Computed values

- tetragonal AuTi₂Zn (P4/mmm): r2SCAN permittivity at 633 nm (ε1) 0.62, permittivity at 633 nm (ε2) 15